Computed values

Calculations on ordered Ga0.5Al0.5As [P3m1] (ordering with P3m1 symmetry, 33% of pairs unlike) with GFN1-xTB (tight binding) yield a V/N of 22.8 Å3/atom.